Computed values

| Formula | Space group | System | Functional | Remark | Result |
|---|---|---|---|---|---|
| HfO2 | Pca21 | vacancy-Mg pair (Va_O–Mg_Hf), charge -1, spin 1/2, on the O site with 3 Hf at a mean 2.10 Å, about C1 symmetry, nucleus: O with 2 Hf at 2.00 to 2.08 Å and 1 Mg at 2.12 Å, 3.18 Å from the atom with the most spin | HSE | the electron may be partly the host's own; the sign means little, as η is near 1 | e²qQ/h for ¹⁷O 1.01 MHz; η 0.91 |
| amorphous InGaZnO4 with 6.9 OH per nm² | - | band of the O-H stretch of weakly hydrogen-bonded OH bonded to two Zn (one mode per cell) at the reacting site before the step O-HfCl3* + H2O → O-HfCl2(OH)* + HCl (earlier: HfCl4 binds at O-H and loses Cl as HCl), 1.2 nm² cell | GGA-PBEsol | not checked against measurements; one small patch, and a learned potential made the glass; other bonds also changed, which the equation doesn't show; rough, from few k-points | infrared band strength per cell, summed over the two in-plane axes 4.5 km/mol |
| wurtzite GaN | - | P-Ca pair (P_N–Ca_Ga), in the q = +1 charge state | r²SCAN | - | Bader charge of one Ga atom 2.4 Å from the defect center 1.38 e; average partial charge from Bader analysis of 2 gallium atoms 2.5 Å away from the defect center 1.44 e; Bader charge of one N atom 2.9 Å from the defect center -1.66 e; average partial charge from Bader analysis of 2 nitrogen atoms 3.0 Å away from the defect center -1.67 e; net Bader charge of one nitrogen atom located 3.1 Å from the center of the defect, for the lower-valued of 2 kinds of site there -1.67 e; Bader charge of one N atom 3.1 Å from the defect center (higher value of the 2 types at that distance) -1.61 e |
| ZrHfO4 | Pc | Ti-Sr pair (Ti_Hf–Sr_Hf), alloy with ordered site occupancies, energetically preferred defect structure taken separately for each charge | r²SCAN | not checked against measurements | relaxation volume ΔV_rel of the -2 charge state, Fermi energy at the valence band edge 12.0 Å3; relaxation volume in charge state -2 with the Fermi level at the conduction band minimum 7.9 Å3; gradient of formation energy against tensile biaxial strain, (001) plane, charge -2, p-type limit (E_F at VBM) -189 meV/%; formation energy change per unit tensile strain under [100] uniaxial stress, q = -2, E_F at the valence band maximum -31 meV/% |